According to Pollmann-Büttner model on r²SCAN+rVV10, with the ions' screening, Na3Rb5Te4 in Pm, #6 has an E_b (direct exciton, electronic + ionic screening) of 0.0996 eV and a direct exciton radius including ionic screening of 11.4 Å. According to Pollmann-Büttner model on r²SCAN, with the ions' screening, LiNa2P in P6_3/mmc, #194 has an E_b (direct exciton, electronic + ionic screening) of 0.0230 eV and a direct exciton radius including ionic screening of 27.9 Å. At the Pollmann-Büttner model on r²SCAN+rVV10, with the ions' screening level, SnNa2Se3 in Cmc2_1, #36 shows an E_b (direct exciton, electronic + ionic screening) of 0.0984 eV and a direct exciton radius including ionic screening of 11.0 Å.